{"formula": "pristine (001) facet of m-HfO₂", "case": "surface Hf atom (bonded to 6 O; 0.9 Å below the adsorbate-free surface's top heavy atom) beside reacted iPrOH (split into C3H7O (on Hf) and H (on O)), 0.95 nm⁻² coverage", "xc": "r²SCAN+rVV10", "remark": "the surface is metastable, as it has a lower form; other products may be lower", "shortest bond length Hf-O [Å]": 2.04, "longest bond length Hf-O [Å]": 2.22}